DFT results

formula  symmetry  theory  result
Cu3SbSe4  P-43m  r2SCAN  elastic modulus c11 84.6 GPa; elastic modulus c12 56.2 GPa; elastic modulus c44 28.1 GPa
Ba2MgFe2B2P4O18  P1  r2SCAN+U  elastic modulus c44 62.3 GPa; elastic modulus c55 57.2 GPa; elastic modulus c66 44.7 GPa; elastic modulus c14 -4.5 GPa; elastic modulus c15 -5.7 GPa; elastic modulus c16 8.7 GPa